formula	case	theory	remark	E$_{vac}$ − E$_{VBM}$ [eV]
InGaTe$_2$	freestanding sheet	LDA	doubtful	5.49